When interstitial F in Mo2C [Pbcn] (under 1 bar of F2, if no compound forms) is calculated with RPBE on rescaled r2SCAN geometries (remark: not checked against measurements), the log10 of the solubility in F atoms per host atom (100 °C) is -19.6, the log10 of the solubility in F atoms per host atom (400 °C) is -12.7 and the log10 of the solubility in F atoms per host atom (800 °C) is -9.4.